Simulation summary

Sn3Ag5Ba2 in Ibam / r2SCAN / average Bader volume of Ba 27.9 Å3 / average Bader volume of Ag 24.4 Å3 / average Bader volume of Sn 28.4 Å3
Ni2PdS4 in Fd-3m / r2SCAN / mean atomic volume 16.0 A^3/atom
HgRb6S4 in P63mc / r²SCAN+rVV10 / shear modulus 9.9 GPa / Young's modulus 25.9 GPa / Poisson's ratio 0.31 / crystal density 3.83 g cm⁻³ / bulk modulus under hydrostatic loading 22.2 GPa / Ranganathan–Ostoja-Starzewski anisotropy index 0.29; vs measured: density = 3.8 g/cm³ (hexagonal)
NaRbTeBr6 in P312 / r²SCAN+rVV10 shifted to the HSE06 gap / n(0) 2.05 / high-frequency dielectric constant 4.20 / refractive index at 589 nm 2.21 / double refraction at long wavelengths 0.002 / birefringence at 589 nm 0.012 / Abbe number Vd 7.4
Pa2Y5O12 in C2/m / r2SCAN / magnitude of the Pa spin magnetic moment with spin-orbit coupling 0.30 Bohr magnetons / net spin moment μS from a spin-orbit calculation 0.98 μB per formula unit
AlCr6Si in Pm-3 / r2SCAN / average Bader charge of Cr 0.04 e / average Bader charge of Al 0.75 e / average Bader charge of Si -1.00 e
AgPtMg4 in C2/m / r2SCAN / lightness (L*) 86 / CIELAB red-green coordinate a* 0.00 / b* 1 / C* value in CIELAB color space 1
SnGaSe in R-3m / r²SCAN+rVV10 / shear modulus 13.6 GPa / Young's modulus 35.0 GPa / Poisson's ratio 0.29 / crystal density 5.26 g cm⁻³ / bulk modulus under hydrostatic loading 27.0 GPa / Ranganathan–Ostoja-Starzewski anisotropy index 0.24
BiGa3Au4Ba2 in P-4m2 / r2SCAN / average Bader charge of Ba 1.34 e / average Bader charge of Au -0.92 e / average Bader charge of Ga 0.33 e / average Bader charge of Bi 0.00 e
IrCo in Pnma / r2SCAN / magnitude of the Co spin magnetic moment with spin-orbit coupling 1.90 Bohr magnetons / magnitude of the Ir spin magnetic moment with spin-orbit coupling 0.29 Bohr magnetons / net spin moment μS from a spin-orbit calculation 2.05 μB per formula unit
Y3PdCu2Al3 in P-62m / r2SCAN / dNN(Pd–Al) 2.64 angstrom / dNN(Cu–Al) 2.74 angstrom / dNN(Y–Pd) 2.93 angstrom
AuPd2Zr in Pmmn / r2SCAN / ε2^inter(3 eV) 20 / ε2^inter(5 eV) 11
Pt3Ir3Zr10 in P-62m / r2SCAN / abs. cross section per particle volume (small sphere in water, 400–700 nm) 13 μm²/μm³ / abs. cross section per particle volume (small sphere in water, 700–1350 nm) 4.4 μm²/μm³
NiTeSe2 in R-3m / r2SCAN / plasma frequency 4.01 eV / root-mean-square Fermi velocity 5.21 ×10⁵ m/s / ρ0λ product 16.8 ×10⁻¹⁶ Ω m² / min. plasma freq. 2.12 eV / max. plasma freq. 4.68 eV / product of bulk resistivity and mean free path (ρ0λ) along the optimal axis 12.6 ×10⁻¹⁶ Ω m²
ZnAg6Mg5 in Immm / r2SCAN / ε2^inter(0.5 eV) 61 / ε2^inter(0.75 eV) 22 / ε2^inter(1 eV) 8.2 / ε2^inter(1.25 eV) 5.4 / ε2^inter(1.5 eV) 5.6 / ε2^inter(2 eV) 16
Y4As3Te in P63/mmc / r²SCAN+rVV10 / mean atomic volume 25.6 A^3/atom
KNa2PuO5 in Immm / r²SCAN+U / dNN(Pu–O) 1.92 angstrom / dNN(Na–O) 2.29 angstrom / dNN(K–O) 2.96 angstrom
LaTaN2 in R-3m / r2SCAN / principal EFG component Vzz at the La site -25.4 ×10²¹ V/m² / La-site field-gradient asymmetry parameter 0.00 / abs(CQ) for La 126 MHz / highest-frequency La NQR line 27.1 MHz / principal EFG component Vzz at the Ta site 0.25 ×10²¹ V/m² / Ta-site field-gradient asymmetry parameter 0.00
Ba2VO9P2 in C2/c / r²SCAN+U shifted to the HSE06 gap / direct-transition absorption onset at α = 1 × 10⁴ cm⁻¹ 3.98 eV / computed blueshift of the absorption onset from the bandgap 0.02 eV / direct-transition absorption onset at α = 10 × 10⁴ cm⁻¹ 6.42 eV / direct optical absorption coefficient α at λ = 589 nm 0.00 per μm / ideal PCE at 0.5 μm absorber thickness (direct transitions only) 0.0 %
ν-DyBO3 in P-1 / r2SCAN / Pugh ratio (K/G) 1.86 / longitudinal sound velocity 5.39 km/s / transverse elastic wave velocity vt 3.02 km/s / average sound speed v_avg 3.36 km/s / ΘD 449 K / minimum lattice thermal conductivity 1.3 W/m·K
Fe2Y6Sb in Immm, antimony-121 Mössbauer spectra / r2SCAN / mean isomer shift δ with respect to InSb 1.32 mm/s
NdRu3B2 in P6/mmm / r2SCAN / unscreened Drude plasma energy 4.55 eV / smallest principal value of unscreened ħω_p 4.09 eV / lowest plasmon energy ħω_pl 15.24 eV / LSPR quality factor −ε′/ε″ (λ = 633 nm) 0.08 / solar absorptance at zero transmittance 39 % / T_vis of a 10 nm film 33 %
sodium hexabromorhenate(IV) in R-3 / r²SCAN+rVV10 / ΔE_hull 0.0 meV atom⁻¹ / E_coh 3.17 eV atom⁻¹ / crystal density 4.63 g cm⁻³ / SOC-corrected formation energy -1.027 eV atom⁻¹
Cu3AuZn2 in C2/c / r2SCAN / plasma frequency 7.50 eV / root-mean-square Fermi velocity 9.72 ×10⁵ m/s / ρ0λ product 8.89 ×10⁻¹⁶ Ω m² / min. plasma freq. 7.33 eV / max. plasma freq. 7.64 eV / product of bulk resistivity and mean free path (ρ0λ) along the optimal axis 8.42 ×10⁻¹⁶ Ω m²
SrTe2 in C2/c / HSE06 / computed Eg^dir 0.81 eV / computed Eg (with SOC) 0.65 eV / computed Eg^dir (with SOC) 0.70 eV
RuNbTa2 in Fm-3m / r2SCAN / average Bader charge of Ta 0.68 e / average Bader charge of Nb 0.11 e / average Bader charge of Ru -1.48 e
CuPd2Mo in P4/mmm / r2SCAN / ε2^inter(3 eV) 20 / ε2^inter(5 eV) 7.8
InMnAg2S4 in I-4 / r2SCAN / μ_Mn 3.87 Bohr magnetons / μ_S -0.06 Bohr magnetons
InY6S4 in Cmcm / r2SCAN / abs. cross section per particle volume (small sphere in water, 400–700 nm) 33 μm²/μm³ / abs. cross section per particle volume (small sphere in water, 700–1350 nm) 7.7 μm²/μm³
PtMnF6 in R-3 / GW (G₀W₀@r²SCAN) / computed Eg^dir 3.61 eV / computed Eg (with SOC) 3.57 eV / Z(VBM) 0.62 / renormalisation factor Z at the conduction-band minimum 0.70
C10H8N2S2 in P21/c / r²SCAN+rVV10 / hole effective mass at 12° from the a axis 1.0 mₑ / hole mass along the b-axis 2.4 mₑ / valence-band hole effective mass at an angle of 12° to the reciprocal axis c* 2.6 mₑ
Cu3MgFe4O12 in Im-3 / r²SCAN+U / real part of the relative permittivity at 633 nm 4.3 / ε″(633 nm) 6.3